r2SCAN+rVV10 gives a shorted capacitor of tetragonal (P4mm) PbTiO3 (001) between Pt(001) electrodes (17 cation planes thick, ending in PbO, at -3% biaxial strain, fcc Pt strained to fit the film, abrupt single-domain model, planes counted from the interface that the polarization points away from) (remark: not checked against measurements) an out-of-plane polar displacement of cations relative to anions in cation layer 13 of 0.67 Å, an out-of-plane polar displacement of cations relative to anions in cation layer 14 of 0.48 Å, an out-of-plane polar displacement of cations relative to anions in cation layer 15 of 0.68 Å, an out-of-plane polar displacement of cations relative to anions in cation layer 16 of 0.49 Å and an out-of-plane polar displacement of cations relative to anions in cation layer 17 of 0.67 Å.